{"compound": "Sr4N2HBr", "space_group": "R-3m", "system": "S substituting for N, 1 in 8", "method": "SevenNet-0 (machine-learned potential)", "substitution energy [eV]": -2.37}